{"formula": "CoLaGe", "sg": "I41md, #109", "xc": "PBE", "density [g/cm³]": 7.10, "energy above competing phases [meV/atom]": 57, "cohesive energy [eV/atom]": 4.88, "states at Fermi level [per eV per atom]": 0.69}
{"formula": "PtTh", "sg": "Pnma, #62", "xc": "PBE", "density [g/cm³]": 14.36, "energy above competing phases [meV/atom]": 10, "cohesive energy [eV/atom]": 7.11, "states at Fermi level [per eV per atom]": 0.89}
{"formula": "RuNiNaO4", "sg": "P-1, #2", "xc": "r2SCAN+U", "volume [Å³/atom]": 12.2}
{"formula": "VTcOF5", "sg": "P2/c", "xc": "r2SCAN+U", "net magnetic moment [μB/atom]": 0.00}
{"formula": "Ba2CN2Cl2", "sg": "C2/m, #12", "xc": "HSE06", "calculated least direct gap [eV]": 5.38}
{"formula": "CsTeF7", "sg": "R3, #146", "xc": "HSE06", "calculated band gap [eV]": 5.89}
{"formula": "CdRbAs", "sg": "Pnma, #62", "xc": "HSE06", "calculated band gap [eV]": 0.33}
{"formula": "HgSi2O4Cl2", "sg": "P21/m", "xc": "r2SCAN+rVV10", "bulk modulus [GPa]": 42}
{"formula": "Au3LaS3", "sg": "P6322, #182", "case": "nonmagnetic calculation", "xc": "r2SCAN+D4", "volume [Å³/atom]": 22.8}
{"formula": "β-Y2NCl3", "sg": "C2/m, #12", "xc": "HSE06", "calculated band gap [eV]": 3.10}
{"formula": "Ba3In2As4", "sg": "C2/c", "xc": "r2SCAN", "formation energy [eV/atom]": -1.08}
{"formula": "Nb2Ti2Fe3O12", "sg": "C2/m, #12", "xc": "PBE", "formation energy [eV/atom]": -2.17}
{"formula": "IrLi", "sg": "P63/mmc, #194", "xc": "r2SCAN", "formation energy [eV/atom]": -0.26}
{"formula": "ZnCu2MgAs2", "sg": "P4mm, #99", "xc": "HSE06", "formation energy [eV/atom]": -0.28}
{"formula": "MnAgCl3", "sg": "Cmc21, #36", "xc": "HSE06", "calculated least direct gap [eV]": 3.78}
{"formula": "PdMnGe", "sg": "P-62m, #189", "xc": "PBE", "density [g/cm³]": 8.53, "energy above competing phases [meV/atom]": 51, "cohesive energy [eV/atom]": 4.05, "states at Fermi level [per eV per atom]": 0.35}
{"formula": "IrTbGe", "sg": "Pnma, #62", "xc": "PBE", "remark": "4f moments left out", "net magnetic moment [μB/atom]": 0.00}
{"formula": "OsRuNa2O6", "sg": "P21/c, #14", "xc": "r2SCAN", "largest atomic moment [μB]": 1.28, "magnetisation [T]": 0.00, "size of the spin polarisation at Fermi level [%]": 0.0, "lead of parallel spins over the best other order [meV per magnetic atom]": -126}
{"formula": "TaFeMnO6", "sg": "P-421m, #113", "xc": "PBE, unrelaxed", "mean altermagnetic splitting in PBE [eV]": 0.105, "largest altermagnetic splitting in PBE [eV]": 0.48, "largest site moment in PBE [μB]": 3.49}
{"formula": "RuSb2Te", "sg": "P-1, #2", "xc": "r2SCAN+rVV10", "density [g/cm³]": 7.80, "energy above competing phases [meV/atom]": -26, "cohesive energy [eV/atom]": 4.00}
{"formula": "U4Ge2C3", "sg": "P4/mmm, #123", "xc": "PBE", "largest atomic moment [μB]": 2.18, "magnetisation [T]": 0.00, "size of the spin polarisation at Fermi level [%]": 0.0, "lead of parallel spins over the best other order [meV per magnetic atom]": -14.9}
{"formula": "Al5Nb", "sg": "P4/nmm, #129", "xc": "r2SCAN", "formation energy [eV/atom]": -0.27}
{"formula": "PdNiRb2F6", "sg": "I4/mmm, #139", "xc": "r2SCAN+U", "density [g/cm³]": 4.85, "energy above competing phases [meV/atom]": 58}
{"formula": "CrZrB4", "sg": "P6/mmm, #191", "xc": "r2SCAN", "density [g/cm³]": 5.71, "energy above competing phases [meV/atom]": 53, "cohesive energy [eV/atom]": 6.32, "states at Fermi level [per eV per atom]": 0.21}